First-principles data

When monoclinic CeAsO3 in P2_1/c, monoclinic is calculated with r²SCAN+U, the incompressibility is 94 GPa.
We ran DFT-r2SCAN on Ca3MgAg4 in P4/mmm and found that its incompressibility is 45 GPa.
We ran DFT-r2SCAN on AgBiZrS4 in Imma and found that its incompressibility is 63 GPa.
We ran DFT-r2SCAN on tetragonal Pt3CuZn2 in P4/mmm, tetragonal and found that its incompressibility is 203 GPa.
We ran r²SCAN+rVV10 on tetragonal ordered GaSb0.75As0.25 in I-42m, tetragonal and found that its incompressibility is 60 GPa.
When monoclinic Mg8In3 in C2/m, monoclinic is calculated with DFT-r2SCAN, the incompressibility is 44 GPa.
When tetragonal TiSnAs in P4/nmm, tetragonal is calculated with DFT-r2SCAN, the incompressibility is 63 GPa.
When LaSc2Au3 in P4/mmm is calculated with DFT-r2SCAN, the incompressibility is 98 GPa.
When Mg3Al2N4 in C2/c is calculated with DFT-r2SCAN, the incompressibility is 140 GPa.
When 1M-K3Co(CN)6 is calculated with DFT-r2SCAN, the incompressibility is 19 GPa.
When tetragonal Ni2Pd2SnSi in P4mm, tetragonal is calculated with DFT-r2SCAN, the incompressibility is 164 GPa.
When Y6SnAs3S2 in C2/m is calculated with DFT-r2SCAN, the incompressibility is 78 GPa.
When triclinic C14H28Cu2O20 in P-1, triclinic is calculated with r²SCAN+rVV10, the incompressibility is 34 GPa.
We ran DFT-r2SCAN on orthorhombic CuNiMnS4 in Imma, orthorhombic and found that its incompressibility is 96 GPa.
We ran r²SCAN+rVV10 on TlGeS2 in Pnma and found that its incompressibility is 24 GPa.
When SrPdPt2O6 in Cmmm is calculated with DFT-r2SCAN, the incompressibility is 194 GPa.
When rhombohedral Na8SnSi6O18 in R-3m, rhombohedral is calculated with DFT-r2SCAN, the incompressibility is 114 GPa.
When cubic Ba3CaPd in Pm-3m, cubic is calculated with DFT-r2SCAN, the incompressibility is 17 GPa.
When tetragonal Zr6In2C in P4/mmm, tetragonal is calculated with DFT-r2SCAN, the incompressibility is 112 GPa.
Experimentally, AlP (F-43m) has a bulk modulus of 95 GPa. We ran DFT-r2SCAN on tetragonal AlP in P4_2/mnm, tetragonal and found that its incompressibility is 82 GPa.
When triclinic MnAu2(CN)8·8H2O in P-1, triclinic is calculated with r²SCAN+rVV10, the incompressibility is 19 GPa.
When half-Heusler ZrRuTe is calculated with DFT-r2SCAN, the incompressibility is 151 GPa.
When Ti4RuAg in P4/mmm is calculated with DFT-r2SCAN, the incompressibility is 141 GPa.
We ran DFT-r2SCAN on trigonal SrPt2CuSi2 in P-3m1, trigonal and found that its incompressibility is 112 GPa.